DFT results

crystal & system & theory & remark & result \\
\hline
the reaction CH3C(CH)OH* → CH3C(C)OH* + H* on Ir(100) & - & rev-vdW-DF2 & not checked against measurements & energy change of the surface reaction, each species adsorbed on its own -0.54 eV \\
cleavage of hydrogen from surface-bound CH$_{3}$C(CH$_{2}$)NCHCHN, with CH$_{2}$C(CH$_{2}$)NCHCHN and H both staying adsorbed, on NiAl(100) terminated by aluminum & - & optB88-vdW//rev-vdW-DF2 & not checked against measurements & energy change of the surface reaction, each species adsorbed on its own -0.46 eV \\
CH$_{3}$CH$_{2}$I* → CH$_{3}$CHI* + H* on Ru(0001) with 3.1 Me-amd per nm² & 1.59 nm² cell, Me-amd: N,N'-dimethylacetamidinate & RPBE//rev-vdW-DF2 & not checked against measurements & energy change of the surface reaction, each species adsorbed on its own 1.77 eV \\
the reaction CH3CH2OH* → CH2CH2OH* + H* on Mo(110) precovered with 10.7 O per nm² & 1.12 nm² cell & optB88-vdW//rev-vdW-DF2 & not checked against measurements; the layer rearranges into a lower form than its reference; the layer has a lower arrangement that the search missed & energy change of the surface reaction, each species adsorbed on its own 0.14 eV \\
reaction Ru(C6H6)(chd)* → Ru(cyclo[CCHCHCHCHCH])(chd)* + H* on Al/Ru-terminated RuAl(110) & chd: 1,3-cyclohexadiene & r²SCAN+rVV10//rev-vdW-DF2 & this method puts whole depositions too far uphill; an adsorbate's ring lies on the surface, and has nearly left its metal; the slab's lower magnetic state isn't used & energy change of the surface reaction, each species adsorbed on its own -2.77 eV \\
germanium (100) surface in the 2×1 reconstruction with one hydrogen atom at each end of every dimer & etch step (*Ge)Ge(OH)3 + H2O(g) + NH3(g) → *GeH + Ge(OH)4(g) + NH3(g) (H2O breaking the last Ge-Ge back bond, with NH3 as the proton's relay; once the site has reacted with 2 H2O), 1.28 nm² slab model & HSE06-D3(BJ)//r²SCAN+rVV10 with a ωB97M-V cluster correction & not checked against measurements; may include the relief of strain in an etched pit & reaction energy from separated reactants to separated products 0.26 eV; reaction energy from separated reactants to adsorbed products -0.41 eV; desorption energy E$_{des}$ of both gas-phase products 0.67 eV \\
the reaction Rh(cyclo[CH2CH2CHCHCH2CHCHCH])* → Rh* + cyclo[CH2CH2CHCHCH2CHCHCH]* on Rh(100) & - & RPBE//rev-vdW-DF2 & this method puts whole depositions too far uphill & energy change of the surface reaction, each species adsorbed on its own -0.02 eV \\
Al–Cl scission step Al(CH$_{3}$CH(CH$_{2}$)CH$_{3}$)3Cl* → Al(CH$_{3}$CH(CH$_{2}$)CH$_{3}$)3* + Cl* on the Al/Cu termination of η2-CuAl(001) (axes b < c < a) & - & optB88-vdW//rev-vdW-DF2 & this method puts whole depositions too far uphill; a pose with a barely broken bond is lower & energy change of the surface reaction, each species adsorbed on its own -0.06 eV \\
the reaction Cu(acac)2* → Cu(acac)* + acac* on Al-terminated θ-CuAl2(001) & acac: acetylacetonate & r²SCAN+rVV10//rev-vdW-DF2 & this method puts whole depositions too far uphill; the surface itself rearranges & energy change of the surface reaction, each species adsorbed on its own -1.41 eV \\